{"formula": "Be₈CoNi₄", "sg": "R3̄m", "xc": "PBEsol, at 300 K with vibrations", "volume at 300 K with vibrations by PBEsol [Å³ per atom]": 8.57}
{"formula": "CoReTb", "sg": "Imma", "xc": "PBEsol, at 300 K with vibrations", "volume at 300 K with vibrations by PBEsol [Å³ per atom]": 16.63}